Relaxed structures from a DFT study of MgZnO2 (Pmc21) with Ga on 3.12% of the Zn sites (6.6×10²⁰ cm⁻³); ordered alloy, periodic array of neutral dopants, at the undoped r2SCAN lattice

They can include metastable forms, forms that only their symmetry keeps from distorting, and reference structures, such as a clean host or a free molecule. Many lattices were held, and may come from another functional.

A doped cell (1 Ga, 32 Mg, 64 O and 31 Zn atoms), relaxed in r2SCAN on the undoped crystal's lattice:
128
Lattice="6.5291 0 10.3053 6.5291 0 -10.3053 6.5291 11.228 0" pbc="T T T"
Ga 8.161 1.867 -7.725
Mg 9.807 4.668 -7.726
Zn 11.423 7.486 -7.717
Mg 13.06 10.254 -7.727
O 8.161 3.657 -7.176
O 6.619 0.962 -7.146
O 9.784 6.523 -7.116
O 11.427 9.38 -7.135
Mg 6.526 0.952 -5.126
Mg 9.797 0.952 -5.126
Zn 11.437 3.747 -5.146
Zn 8.161 3.75 -5.103
Mg 9.793 6.577 -5.143
Mg 13.059 6.57 -5.147
Zn 14.69 9.349 -5.14
Zn 11.418 9.354 -5.141
O 4.895 1.858 -4.58
O 8.161 1.861 -4.583
O 6.531 4.695 -4.56
O 9.792 4.695 -4.56
O 8.161 7.476 -4.557
O 11.428 7.474 -4.559
O 13.057 10.314 -4.557
O 9.792 10.314 -4.544
Zn 4.891 1.869 -2.582
Zn 8.161 1.868 -2.571
Zn 11.432 1.869 -2.582
Mg 6.526 4.663 -2.577
Mg 9.797 4.663 -2.577
Mg 13.061 4.659 -2.577
Zn 8.161 7.485 -2.566
Zn 11.427 7.484 -2.566
Zn 14.69 7.48 -2.567
Mg 9.791 10.271 -2.575
Mg 13.056 10.267 -2.578
Mg 16.325 10.267 -2.578
O 3.253 0.921 -1.966
O 6.525 0.917 -1.985
O 9.798 0.917 -1.985
O 4.894 3.751 -1.996
O 8.161 3.753 -2.003
O 11.429 3.751 -1.996
O 6.528 6.529 -1.969
O 9.795 6.529 -1.969
O 13.059 6.525 -1.964
O 8.161 9.37 -1.98
O 11.423 9.37 -1.985
O 14.69 9.368 -1.993
Mg 3.275 0.945 -0.01
Mg 13.048 0.945 -0.01
Mg 6.529 0.953 -0.01
Mg 9.794 0.953 -0.01
Zn 4.903 3.748 -0.008
Zn 8.161 3.745 -0.006
Zn 11.42 3.748 -0.008
Zn 14.69 3.78 -0.01
Mg 6.529 6.57 0.004
Mg 9.793 6.57 0.004
Mg 13.056 6.573 0.005
Mg 16.325 6.573 0.005
Zn 8.161 9.352 0.005
Zn 11.426 9.356 0.005
Zn 14.69 9.357 -0.002
Zn 17.955 9.356 0.005
O 4.889 1.859 0.588
O 8.161 1.858 0.579
O 11.434 1.859 0.588
O 3.262 4.69 0.614
O 6.528 4.695 0.604
O 9.795 4.695 0.604
O 13.06 4.69 0.614
O 4.898 7.475 0.598
O 8.161 7.475 0.596
O 11.425 7.475 0.598
O 14.69 7.473 0.591
O 6.533 10.32 0.616
O 9.79 10.32 0.616
O 13.057 10.313 0.601
O 16.324 10.313 0.601
O 1.632 1.856 0.695
Zn 4.928 1.885 2.563
Zn 8.161 1.867 2.569
Zn 11.395 1.885 2.563
Mg 6.531 4.662 2.576
Mg 9.792 4.662 2.576
Mg 13.045 4.668 2.579
Zn 8.161 7.479 2.585
Zn 11.428 7.486 2.588
Zn 14.69 7.492 2.579
Mg 9.792 10.254 2.579
Mg 13.061 10.267 2.571
Mg 16.32 10.267 2.571
O 6.517 0.912 3.176
O 9.806 0.912 3.176
O 3.175 0.962 3.159
O 4.892 3.749 3.164
O 8.161 3.748 3.156
O 11.431 3.749 3.164
O 6.525 6.531 3.186
O 9.798 6.531 3.186
O 13.068 6.523 3.19
O 8.161 9.371 3.171
O 11.425 9.38 3.17
O 14.69 9.37 3.168
Mg 6.533 0.95 5.149
Mg 9.79 0.95 5.149
Zn 8.161 3.747 5.144
Zn 11.415 3.747 5.159
Mg 9.793 6.57 5.158
Mg 13.058 6.577 5.162
Zn 11.434 9.354 5.164
Zn 14.69 9.358 5.161
O 4.899 1.858 5.726
O 8.161 1.862 5.726
O 8.161 7.472 5.746
O 11.424 7.474 5.746
O 9.795 10.314 5.748
O 6.533 4.697 5.758
O 9.79 4.697 5.758
O 13.06 10.314 5.761
Zn 8.161 1.869 7.705
Mg 9.791 4.659 7.728
Zn 11.424 7.484 7.739
Mg 13.061 10.271 7.731
O 6.54 0.921 8.339
O 8.161 3.741 8.329
O 9.793 6.525 8.341
O 11.429 9.37 8.321
